First-principles data

wurtzite aluminium nitride in P63mc, (v_{N} + B_{Al}) complex, charge +2, spin 1/2, about Cs symmetry, nucleus: Al with 4 N at 1.88 to 1.98 Å, 3.09 Å from the atom with the most spin by DFT-HSE06 → e²qQ/h of ²⁷Al 4.50 MHz, EFG asymmetry parameter η 0.53, local spin population from Voronoi analysis 0.006 electrons, net s-electron spin within the atom's projector augmented-wave sphere 0.001 electrons, p-orbital spin population in the atom's PAW sphere -0.001 electrons
α-aluminium oxide in R-3c, (Y_{Al} + Mg_{Al}) complex, charge +1, spin 1, about C1 symmetry, nucleus: Al with 6 O at 1.83 to 2.01 Å, 1.88 Å from the atom with the most spin by DFT-HSE06 → e²qQ/h of ²⁷Al -2.77 MHz, EFG asymmetry parameter η 0.49, local spin population from Voronoi analysis -0.009 electrons, net s-electron spin within the atom's projector augmented-wave sphere -0.003 electrons, p-orbital spin population in the atom's PAW sphere -0.005 electrons, atomic d spin population ρd (PAW sphere) -0.002 electrons